At the DFT-PBEsol level, the hafnium molybdenum silicide HfMoSi (space group Pnma, #62) (+3% (001) biaxial strain) (remark: doubtful) shows an E_strain of 32.45 meV per atom.

At the PET-OMAD-S (machine-learned potential) level, ScAl3C3 (space group P63/mmc) (+1.5% biaxial strain in the (0001) plane) shows an E_strain of 6.811 meV per atom and a mean biaxial stress (tension positive) of 6.115 GPa.

According to revPBE, ZrSiS (space group P4/nmm) (+1% biaxial strain in the (001) plane) has an E_strain of 2.421 meV per atom and a mean biaxial stress (tension positive) of 2.216 GPa.

At the DFT-PBEsol level, Al8AsPSb6 (space group Amm2) (+5.4% shear strain between [001] and [100]) shows an E_strain of 9.853 meV per atom and a shearing stress of 2.147 GPa.

At the EAM (force field) level, FeCu3 intermetallic (space group P4/mmm, #123) (-1.2% (001) biaxial strain) (remark: doubtful) shows an E_strain of 1.036 meV per atom and a mean biaxial stress (tension positive) of -1.236 GPa.

At the DFT-PBE level, the cadmium zinc oxide CdZn3O4 (space group Pm, #6) ((001) biaxial strain, ε_∥ = +3%, ε_⊥ = 0) shows an E_strain of 17.62 meV per atom and a mean biaxial stress (tension positive) of 6.762 GPa.

At the PET-OMat-S+D3(BJ) (machine-learned potential) level, Li2AsPS6 (space group Cm) (+1% biaxial strain in the (100) plane) shows an E_strain of 0.527 meV per atom and a mean biaxial stress (tension positive) of 0.425 GPa.

According to DFT-PBEsol, a freestanding sheet of Sn2HfSSe5 (isotropic in-plane strain of +1.5%) has an E_strain of 4.208 meV per atom and an average in-plane stress σ_2D (+ tensile, − compressive) of 1.100 N/m.

According to PET-OMat-S+D3(BJ) (machine-learned potential), GaAlO3 (space group Cm) (-1.5% biaxial strain in the (100) plane) has an E_strain of 4.052 meV per atom and a mean biaxial stress (tension positive) of -4.330 GPa.

At the PET-MAD-S 1.6 (machine-learned potential) level, the tantalum niobium oxide TaNbO5 (space group Cm, #8) (-0.75% (001) biaxial strain) shows an E_strain of 1.081 meV per atom and a mean biaxial stress (tension positive) of -1.317 GPa.

At the PET-OMat-S+D3(BJ) (machine-learned potential) level, rutile GeO2 ((001) biaxial strain, ε_∥ = +1.6%, ε_⊥ = 0) shows an E_strain of 6.191 meV per atom and a mean biaxial stress (tension positive) of 6.069 GPa.

At the DFT-PBEsol level, In2PAs (space group Pmn21) (+0.75% shear strain between [010] and [001]) shows an E_strain of 0.112 meV per atom and a shearing stress of 0.176 GPa.

According to rigid-ion Morse (force field), the magnesium zinc oxide MgZn3O4 (space group P3m1, #156) (-0.5% (11-20) biaxial strain) has an E_strain of 0.260 meV per atom and a mean biaxial stress (tension positive) of -0.693 GPa.

According to DFT-PBEsol, ZrNb7 (space group P2/m) (-1.5% biaxial strain in the (100) plane) (remark: doubtful) has an E_strain of 3.458 meV per atom.

At the PET-OMat-S (machine-learned potential) level, the mercury zinc sulfide HgZnS2 (space group P3m1, #156) (+1% (11-20) biaxial strain) shows an E_strain of 1.461 meV per atom and a mean biaxial stress (tension positive) of 0.995 GPa.

At the PBE+D3(BJ) level, the magnesium zinc oxide MgZn2O3 (space group P3m1, #156) ((0001) biaxial strain, ε_∥ = +1.5%, ε_⊥ = 0) shows an E_strain of 4.866 meV per atom and a mean biaxial stress (tension positive) of 4.411 GPa.

According to PET-MAD-S 1.6 (machine-learned potential), α-MgSO4 (-1% (001) biaxial strain) has an E_strain of 1.383 meV per atom and a mean biaxial stress (tension positive) of -2.053 GPa.

At the GFN1-xTB (tight binding) level, GeSi2 (space group C2/m, #12) (+1.5% (001) biaxial strain) shows an E_strain of 4.333 meV per atom and a mean biaxial stress (tension positive) of 1.995 GPa.

According to SevenNet-0 (machine-learned potential), AgBi2S3Br (space group P21/m) (-2.4% uniaxial strain along [100]) has an E_strain of 0.790 meV per atom and an axial stress under uniaxial loading (tensile positive) of -0.453 GPa.

According to DFT-PBEsol, Al2PSb (space group R3m) (-1.5% biaxial strain in the (10-10) plane, other dimensions held) has an E_strain of 5.836 meV per atom and a mean biaxial stress (tension positive) of -2.554 GPa.

According to SevenNet-0 (machine-learned potential), zinc-blende CdTe (space group F-43m) (+1.5% shear strain between [110] and [001]) has an E_strain of 0.352 meV per atom and a shearing stress of 0.206 GPa.

At the r2SCAN+D3(BJ) level, Hf3SSe5 (space group R3) (-1% biaxial strain in the (0001) plane) shows an E_strain of 2.535 meV per atom and a mean biaxial stress (tension positive) of -1.593 GPa.

According to PET-OMat-S (machine-learned potential), Ru3Ir5 intermetallic (space group Amm2, #38) (+1.2% (001) biaxial strain) has an E_strain of 7.592 meV per atom and a mean biaxial stress (tension positive) of 6.980 GPa.

At the WC level, the aluminum indium gallium oxide AlInGa2O6 (space group P-3m1, #164) (+1.5% (10-10) biaxial strain) (remark: doubtful: it includes the strain energy of another functional's geometry) shows an E_strain of 9.147 meV per atom.

At the PBE+D3(BJ) level, 6H-CdI2 (space group P-3m1, #164) (-3% (0001) biaxial strain) shows an E_strain of 11.01 meV per atom and a mean biaxial stress (tension positive) of -1.723 GPa.

According to MACE-MPA-0 (machine-learned potential), IrRh2Co9 intermetallic (space group P-62m, #189) ((0001) biaxial strain, ε_∥ = +2.25%, ε_⊥ = 0) has an E_strain of 19.38 meV per atom and a mean biaxial stress (tension positive) of 10.79 GPa.

At the DFT (LDA) level, Ga2TeSe (space group R3m, #160) (-2.4% (0001) biaxial strain) shows an E_strain of 10.30 meV per atom and a mean biaxial stress (tension positive) of -2.701 GPa.

According to DFT (LDA), the zinc indium sulfide ZnIn2S4 (space group Fd-3m, #227) (-1.6% axial strain in the [111] direction) has an E_strain of 1.974 meV per atom and an axial stress under uniaxial loading (tensile positive) of -1.829 GPa.

According to GFN1-xTB (tight binding), wurtzite GaN (space group P63mc) (+1% uniaxial strain along [11-20]) has an E_strain of 0.592 meV per atom and an axial stress under uniaxial loading (tensile positive) of 1.458 GPa.

At the MACE-MPA-0 (machine-learned potential) level, LiAg2 intermetallic (space group Fd-3m, #227) (+1% (001) biaxial strain) shows an E_strain of 0.693 meV per atom and a mean biaxial stress (tension positive) of 0.534 GPa.

According to DFT-PBE, W2MoSi6 (space group C222) (+0.8% biaxial strain in the (100) plane) has an E_strain of 2.600 meV per atom and a mean biaxial stress (tension positive) of 3.847 GPa.

According to BLYP, Hf3ZrO8 (space group Amm2) (+2% uniaxial strain along [001]) has an E_strain of 2.937 meV per atom and an axial stress under uniaxial loading (tensile positive) of 3.826 GPa.